DFT results

* Fr₂SiCl₆ in Fm3̄m, neutral v_Cl center, 36-atom supercell: GGA-PBEsol calculated largest energy gap near the Fermi level 2.353 eV, calculated E_LUMO − E_HOMO 0.544 eV
* InGaAsSb in Pmm2: SOGGA11-X (remark: doubtful) calculated largest energy gap near the Fermi level 1.386 eV, calculated E_LUMO − E_HOMO 1.386 eV
* Ba₂LaTaO₆ in C2/m: HSE calculated largest energy gap near the Fermi level 5.146 eV, calculated E_LUMO − E_HOMO 5.146 eV
* RuGaF₆ in R3̄, neutral Liᵢ center, 32-atom supercell: B3LYP calculated largest energy gap near the Fermi level 1.511 eV, calculated E_LUMO − E_HOMO 0.400 eV, net magnetic moment of the simulation cell (spin only) 3 μB, largest local magnetic moment (spin contribution) 0.573 μB
* KAuTe2 in P4/mbm: GW (G0W0 from r²SCAN) calculated largest energy gap near the Fermi level 1.695 eV, calculated E_LUMO − E_HOMO 1.695 eV
* InGaAlSb₃ in P3m1: HSE calculated largest energy gap near the Fermi level 0.480 eV, calculated E_LUMO − E_HOMO 0.480 eV
* CuAu-type copper indium sulfide, Sb_In center, Sb doping level: 12.5%: B1WC calculated largest energy gap near the Fermi level 1.354 eV, calculated E_LUMO − E_HOMO 1.354 eV [lab value: undoped CuInS2 (chalcopyrite, I-42d): band gap 1.5 eV (298 K)]
* In₄Ga₂PAs₅ in C2, neutral v_In center (next to 4 As), 36-atom supercell: r²SCAN-L calculated largest energy gap near the Fermi level 0.220 eV, calculated E_LUMO − E_HOMO 0.000 eV